{"formula": "lithium manganese nitride Li2MnN2", "sg": "P-3m1", "case": "-0.75% uniaxial strain along [1-100]", "xc": "PBEsol", "remark": "without LO-TO splitting", "highest-frequency Γ mode without LO–TO splitting [cm⁻¹]": 679}
{"formula": "Ni", "sg": "P63/mmc", "case": "no spin", "xc": "r²SCAN", "total DOS at the Fermi energy [states/eV per atom]": 3.517, "average band velocity magnitude at E_F [10⁵ m/s]": 1.327}
{"formula": "ordered InP0.4As0.6", "sg": "Imm2", "case": "+1.5% biaxial strain in the (010) plane", "xc": "GFN1-xTB (tight binding)", "strain energy E_s [meV atom⁻¹]": 3.303, "average in-plane normal stress (+ tensile, − compressive) [GPa]": 1.307}
{"formula": "In2AlAs2Sb", "sg": "Imm2", "case": "-2.4% biaxial strain in the (010) plane", "xc": "PBEsol", "lattice parameter a [Å]": 4.196, "b-axis lattice constant [Å]": 4.411, "lattice parameter c [Å]": 17.84, "mass density [g cm⁻³]": 5.314, "⟨d_NN⟩ [Å]": 2.568, "minimum distance from Sb to its nearest neighbors [Å]": 2.632}